DFT results

Formula; System; Theory; Remark; Result
amorphous SiO2 surface with a coverage of 4.1 OH/nm²; "etch step (*O)Si(OH)3 + H2O(g) → *OH + Si(OH)4(g) (H2O breaking the last Si-O back bond; once the site has reacted with 2 H2O), at the silicon atom originally bound to oxygen at 1.62, 1.63, 1.63 and 1.63 Å, with the 1.63 Å bond being cleaved, 1.45 nm² slab model"; transition-state theory on HSE06-D3(BJ)//r²SCAN+rVV10 with a CCSD(T) cluster correction; "r2SCAN+rVV10 missed its lab check on barriers; a higher saddle may lie on the way; one patch of a glass that a learned potential made; one site of one small amorphous model; the surface is metastable, as it has a lower form"; "log₁₀[r(1 Torr, 25 °C)/s⁻¹] for reaction from the gas phase (r per free site) -18.1; log₁₀[r(1 Torr, 250 °C)/s⁻¹] for reaction from the gas phase (r per free site) -9.7; log₁₀[r(1 Torr, 600 °C)/s⁻¹] for reaction from the gas phase (r per free site) -5.2; log₁₀ of the surface reaction rate constant k (s⁻¹) from the adsorbed state at 25 °C -16.9; log₁₀ of the surface reaction rate constant k (s⁻¹) from the adsorbed state at 250 °C -4.6; log₁₀ of the surface reaction rate constant k (s⁻¹) from the adsorbed state at 600 °C 1.9"
a-InGaZnO4 (low density, 4.75 g/cc); "O atom (bonded to 3 In and 1 Zn; 2.44 Å from the defect) at an O vacancy (charge 0; the missing O was bonded to 3 In and 1 Ga; nearest metals In at 1.6 Å, In at 2.2 Å, In at 2.5 Å, Ga at 2.6 Å and Zn at 3.4 Å)"; r2SCAN; "not checked against measurements; a learned potential made the glass; with the core hole its sign may differ"; "initial-state O 1s core-level shift (CLS) from the mean O binding energy in the defect-free film 0.23 eV; O 1s binding energy shift in the initial-state approximation, relative to the same atom without the defect 0.23 eV"